formula	symmetry	system	functional	remark	energy of substitution [eV]
NiIn2	I4/mcm	Co_{Ni}, 1 out of 8	PBEsol	-	0.44
monoclinic K2SnCl6	-	Cs_{K}, 1 out of 8	SevenNet-0 (machine-learned potential)	-	-0.12
InGaAl2Sb4	Amm2	Sn_{Ga}, 1 out of 4	PBE+D3	doubtful: it includes the strain energy of another functional's geometry	0.68
wolframite-type ScTaO4	-	Zr_{Sc}, 1 out of 4	r²SCAN	-	2.01
KNaTiF6	F-43m	Ba_{K}, 1 out of 4	LDA	doubtful: it includes the strain energy of another functional's geometry	-1.58
2H-TaS2	-	Br_{S}, 1 out of 16	SevenNet-0 (machine-learned potential)	doubtful: it includes the strain energy of another functional's geometry	-0.02
rock-salt HfC	Fm-3m	O substituting for C, 1 in 16	PBE	-	-4.17
PtS2	P-3m1	P substituting for S, under -0.8% of biaxial strain in the (0001) plane, 1 in 18	MACE-MPA-0+D3(BJ) (machine-learned potential)	-	0.30
Zr2Rh2BiSb	R3m	Se_{Bi}, 1 out of 4	r²SCAN	doubtful: it includes the strain energy of another functional's geometry	0.43
AuSn2In2	C2	Li_{Au} (site 1 of 2), 1 out of 6	r²SCAN	-	0.34
Ta5Si3	Fmmm	Sb_{Si} (10-fold site), 1 out of 12	PBE	doubtful: it includes the strain energy of another functional's geometry	1.84
In2Ga2As3Sb	R3m	Si substituting for Ga (site 2 of 2), 1 in 8	PBEsol	doubtful	1.16
Li2TaNbO6	R3	W_{Ta}, 1 out of 4	LAK	doubtful: it includes the strain energy of another functional's geometry	3.96
Na2Cu2TeO6	C2/m	vanadium replacing Te, 1 out of 4	PBEsol	doubtful	-2.98
InSbSTe2	R3m	P substituting for Te (next to 3 Sb), 1 in 14	r2SCAN+D3(BJ)	-	0.80
ZnGeCS	I212121	I_{S}, 1 out of 8	SevenNet-l3i5 (machine-learned potential)	-	1.51